r²SCAN+U gives CaCo2O4 (calcium cobalt oxide) in Cmcm, #63 a shortest Co–O distance of 1.87 Å and a shortest Ca–O distance of 2.33 Å.